{"compound": "ordered Sn0.2Si0.1Ge0.7", "space_group": "Cm, #8", "method": "DFT-LDA", "remark": "doubtful: it includes the strain energy of another functional's geometry", "mixing enthalpy with respect to C2/m SnGe4 and C2/m SnSi4 [meV atom⁻¹]": 5.334}